Simulation summary

## NaZn2GaSe4 (I-42m)
r2SCAN+rVV10 shifted to the HSE06 gap results
computed absorption edge offset above E<sub>g</sub>: 0.11 eV
optical absorption edge at 10 μm⁻¹ (direct transitions only): 3.59 eV
α<sub>direct</sub> at λ = 589 nm: 0.00 per μm
ideal solar cell efficiency for a 0.5 μm thick absorber with direct absorption only: 11.8 %

## TaTeCl<sub>9</sub> (P-1)
r2SCAN+rVV10 results
rigidity modulus: 7.2 GPa
Young modulus: 18.4 GPa
transverse contraction ratio: 0.27
crystal density: 3.49 g/cm3
bulk modulus B: 13.1 GPa
Ranganathan–Ostoja-Starzewski anisotropy index: 0.65